Calculated properties

triclinic EuGa18B5ON23 (#1) by r²SCAN -> density ρ 5.87 g/cm^3, energy relative to competing phases 235 meV atom⁻¹, cohesive energy 4.78 eV atom⁻¹
Ta3MoS8 (P63/mmc) by r²SCAN+rVV10 -> density ρ 6.50 g/cm^3, energy relative to competing phases 8 meV atom⁻¹, cohesive energy 5.79 eV atom⁻¹, DOS at E_F 0.18 per eV per atom
LaCuOSe (P4/nmm) by r²SCAN -> calculated band gap 1.8 eV; vs measured: band gap 2.8 eV (ZrCuSiAs type)
hexagonal Ba2RuGe3 (#189) by HSE06 -> calculated band gap 0.0 eV
Mo3B2 (P4/mbm), (111) surface by r²SCAN -> specific surface energy 3.1 J/m²
hexagonal MgWN2 (#187), (0001) surface plane by r²SCAN -> work function 3.3 eV
orthorhombic Os3Ir (#59), (010) surface plane by r²SCAN -> specific surface energy 3.1 J/m²
orthorhombic Ca2AgN (#63) by GGA-PBEsol -> shear elastic modulus 33 GPa, Young's modulus 83 GPa